Calculated properties

crystal	space group	system	method	remark	result
AgNb3O8 (silver niobium oxide)	Ibam	Nb_Ag	DD-RSH-CAM	-	(4+/3+) charge transition level above the VBM 2.66 eV; (4+/3+) charge transition level below the CBM 1.11 eV
beta-Si3N4	P63/m	P_Si–Ti_Si complex	HSE06	some electrons of P_Si–Ti_Si(-4) may be the host's own; P_Si–Ti_Si(-4) may not be converged; some electrons of P_Si–Ti_Si(-5) may be the host's own; P_Si–Ti_Si(-5) may not be converged	(4−/5−) charge transition level above the VBM 5.63 eV; (4−/5−) charge transition level below the CBM 0.15 eV